DFT results

Compound & Symmetry & System & Method & Result \\
\hline
HfMoGe(100) surface & Pnma & 7.0-Å-thick slab & HSE12s & density of states within about 0.2 eV of the Fermi level 0.563 states/eV per atom \\
Zr4C2AsSe & P-6m2 & - & LDA & density of states within about 0.4 eV of the Fermi level 0.405 states/eV per atom \\